We ran vdW-DF-cx on MgO$_{2}$Zn [No. 42] and found that its E$_{f}$ is -2.15 eV atom⁻¹.